First-principles data

Gd2Co2AlC (space group Immm), (011) surface by DFT (r2SCAN) (remark: on (011), next to Co and Gd) -> energy of N2's fragments side by side in r2SCAN -2.92 eV
(113) Ti2GaGe3 surface (space group Amm2, no. 38) by DFT (r2SCAN) (remark: on the first side of (113), next to Ga, Ge and Ti) -> energy of N2's fragments side by side in r2SCAN -1.13 eV
(0001) Hf2Al3C4 surface (space group P63/mmc, no. 194) by DFT (r2SCAN) (remark: on the Al side of (0001), next to Al, C and Hf) -> energy of N2's fragments side by side in r2SCAN -0.27 eV